tetragonal Cr₅Ir (space group P4/mmm), (100) in-plane biaxial strain of -3%, no out-of-plane cell relaxation; PBEsol+DMFT; largest local d moment surviving at long times in the paramagnet: 0.665 μ_B; largest instantaneous d-shell magnetic moment: 2.134 μ_B; quasi-particle mass in units of the bare band mass: 1.455
trigonal Ga₆P₂AsSb₃ (space group P3m1); r²SCAN; ΔEf: -0.3 eV/atom
tetragonal Ir₈Ni (space group I4/mmm), uniaxially strained by +1.5% along [100]; GGA-PBEsol; calculated energy gap: 0.0 eV
tetragonal Rb₂NiCl₅ (space group I4mm); HISS; calculated energy gap: 2.1 eV
tetragonal BaAuZn₂Pb (space group I4mm); GGA-PBEsol (remark: without LO-TO splitting); highest Γ-point phonon frequency: 165 cm-1
CaTa7O9 (space group P4/mmm), on the lattice of BaTa7O9; r²SCAN; average nearest-neighbor distance: 2.135 angstrom; average of the 12 shortest interatomic distances from the Ca site: 2.876 angstrom
monoclinic Mg₂Zn₂SiGeO₈ (space group Cm), 16 GPa; HSE06@PBE; calculated smallest valence-to-conduction band gap at the same k-point: 4.207 eV
monoclinic MgSiN₂ (space group Cm), in the MgGeN₂ lattice; HSE; calculated energy gap: 3.4 eV [experiment: unstrained MgSiN2 (Pna21): band gap 5.6 eV (X-ray emission and absorption)]
BSe (space group R3m); r2SCAN+rVV10; K0: 52 GPa
GaAlPAs (space group P3m1), +1.5% biaxial strain in the (0001) plane; GFN1-xTB (tight binding); mean atomic volume: 23 A^3/atom
hexagonal ordered Hf₀.₅Zr₀.₅N (space group P-6m2), relaxed from P-6m2; r²SCAN (remark: doubtful); average vF: 4.726 10⁵ m/s
tetragonal Li₂UF₈ (space group I4/mmm); MGGAC (remark: doubtful); electron effective mass m*: 7.32 m_e
cubic Fe₁₃Sn₃ (space group Pm-3m); r²SCAN; mean atomic volume: 13 A^3/atom
tetragonal MgAg₂SiSe₄ (space group I-42m); GGA-PBEsol; calculated smallest valence-to-conduction band gap at the same k-point: 0.693 eV
Al4B2N4AsP (space group Cm); PET-OMat-S (machine-learned potential) (remark: without LO-TO splitting); highest Γ-point phonon frequency: 775 cm-1
rhombohedral SrAl₂SnO₆ (space group R32); r²SCAN; ρ: 5.686 g/cm3; average nearest-neighbor distance: 1.961 angstrom; lattice constant a: 5.259 angstrom; lattice constant c: 13.03 angstrom; average of the 3 shortest interatomic distances from the Sn site: 2.040 angstrom
monoclinic Ag₄SiGeSe₂Te₄ (space group Cm); HSE; calculated energy gap: 0.7 eV
cubic Be₄FeSn (space group F-43m); AM05; elastic stiffness coefficient c44: 95.26 GPa; Poisson's ratio νH in the Hill approximation: 0.225; longitudinal wave velocity of the polycrystalline aggregate: 7.072 km s⁻¹; transverse elastic wave velocity in the polycrystal: 4.212 km s⁻¹; Debye temperature from elastic constants: 647.7 K
InAl5As3P3 (space group P3m1); MACE-MPA-0 (machine-learned potential) (remark: without LO-TO splitting); highest Γ-point phonon frequency: 423 cm-1
orthorhombic MnCo₆Ga₆ (space group Immm); PET-OMat-S (machine-learned potential); mean atomic volume: 13 A^3/atom
tetragonal ErLi₂Au₃ (space group P4/mmm); r²SCAN (remark: not the ground state; doubtful); DOS near EF (about ±0.2 eV): 1.015 states/eV per atom
Mo3Co4Ni5 (space group P4/mmm), on the lattice of Fe3Co4Ni5; GGA-PBEsol; average nearest-neighbor distance: 2.455 angstrom; average of the 12 shortest interatomic distances from the Mo site: 2.471 angstrom
orthorhombic Ga₆AsSb₅ (space group Pmm2); LDA; calculated energy gap: 0.0 eV
Hf4AuCu2Ga (space group R-3m); r²SCAN; ρ: 12.95 g/cm3; average nearest-neighbor distance: 2.818 angstrom; lattice constant a: 4.648 angstrom; first-shell ⟨d⟩ at the Hf site: 2.974 angstrom